Computed values

crystal; space group; functional; remark; computed band gap Eg [eV]; experiment
Ca2GaSnN; P21/m; DFT (r2SCAN); -; 0.00; -
BaSr3Bi2O; I4mm; QSGW; -; 1.96; -
In2GeSe; I41/amd; hybrid DFT (HSE06); -; 0.00; -
NaSrSnNbO6; F-43m; G0W0 with spin-orbit coupling; -; 5.48; -
wurtz-stannite Ag2ZnSiS4; -; hybrid DFT (HSE06); -; 2.51; Ag2ZnSiS4 (monoclinic, Pc): band gap = 3.28 eV (direct)
NaBC; P63/mmc; hybrid DFT (HSE06); -; 1.88; -
RbBiO2; C2/c; an optimally tuned hybrid with spin-orbit coupling; -; 3.66; -
Tl2HfO3; P21/m; hybrid DFT (HSE06); -; 2.78; -
SrPb7Ti12O32; Cm; HSE06+D3; -; 2.91; -
Ag2HgGeTe2Se2; C2; HSE06+D3; -; 0.65; -
Dy3Au3Sb4; I-43d; hybrid DFT (HSE06); 4f levels left out; 0.95; -
La2SnI8; C2/m; r2SCAN+rVV10; -; 1.99; -